Simulation summary

An O atom (bonded to C and Hf, and to Si of the surface) of intact adsorbed Hf(OMe)4 on amorphous SiO2 surface at a coverage of 4.1 OH per nm² (θ = 0.69 nm⁻²) was studied in PBEsol ΔSCF on r2SCAN+rVV10 geometries (remark: its lab check passed, but had no case like this; one small patch, and a learned potential made the glass; the surface is metastable, as it has a lower form), where its E_B(O 1s) (adsorbate-free surface E_vac = 0, calibrated to one experimental line) equals 538.09 eV and its E_B(O 1s) − E_B(substrate O 1s) equals -0.07 eV. Within HSE06 ΔSCF on r2SCAN+rVV10 geometries, a surface O atom (bonded to 2 Al, and to Ga of the adsorbate; accepting an H bond from O; level with the adsorbate-free surface's top heavy atom) beside the adsorbed product of the step O-H* + GaEt3 → O-GaEt2* + C2H6 on α-Al2O3 (0001) (hydroxylated, bridging OH: 15.3 nm⁻²) (θ = 0.73 nm⁻²) (remark: its lab check passed, but had no case like this; the product may have lower forms) is found to have an E_B(O 1s) (adsorbate-free surface E_vac = 0, calibrated to one experimental line) of 533.56 eV and an E_B(O 1s) − E_B(substrate O 1s) of -0.60 eV. Within HSE06 ΔSCF on r2SCAN+rVV10 geometries, a surface O atom (bonded to Hf, and to Hf of the adsorbate; 0.3 Å above the adsorbate-free surface's top heavy atom) beside the adsorbed product of the step O-H* + O-Hf(C5H5)(NMe2)2* → (O)2Hf(C5H5)(NMe2)* + HNMe2 (earlier: HfCp(NMe2)3 binds at O-H and loses NMe2 as HNMe2) on HfO2(-111) (monoclinic, hydroxylated, 2.3 terminal OH nm⁻² + 2.3 bridging OH nm⁻²) (θ = 0.76 nm⁻²) (remark: its lab check passed, but had no case like this; the product may have lower forms) is found to have an E_B(O 1s) (adsorbate-free surface E_vac = 0, calibrated to one experimental line) of 533.94 eV and an E_B(O 1s) − E_B(substrate O 1s) of -1.26 eV.